With PBEsol ΔSCF on r2SCAN+rVV10 geometries, we obtain for a surface Cu atom (bonded to H and 9 Cu, and to N of the adsorbate; 0.2 Å above the adsorbate-free surface's top heavy atom) beside the adsorbed product of the step NH2* → NH* + H* (earlier: NH2 is adsorbed alone) on bare Cu(111) (coverage 1.14 per nm²) (remark: the product may have lower forms) a BE(Cu 2p3/2) relative to the Fermi edge with single-line experimental calibration of 932.70 eV and an EB(Cu 2p3/2) − EB(substrate Cu 2p3/2) of -0.11 eV.